Task: estimate the r2SCAN+rVV10 result for BiOS (#64).
Answer: theoretical density 7.86 g/cm³, energy above the lowest-energy combination of other phases 115 meV per atom and crystal binding energy relative to isolated atoms 3.71 eV/atom